1. tetragonal Ba2AuGa3Al4 (No. 115), La incorporated on the Ba sublattice, 1 out of 8: DFT-PBEsol energy of substitution -0.6 eV
2. D022 NbPd3 (I4/mmm), Ru substituting for Pd (site 2 of 2), 1 in 27: DFT-r2SCAN energy of substitution 0.7 eV